DFT results

r2SCAN+rVV10//rev-vdW-DF2 run on reaction Rh(cod)(Cp)* + O* → Rh(cyclo[CCH2CH2CHCHCH2CH2CH])(Cp)* + OH* on Rh(211), cod: 1,5-cyclooctadiene (remark: this method puts whole depositions too far uphill; the slab's lower magnetic state isn't used) finished: reaction energy (each species adsorbed separately) = -1.82 eV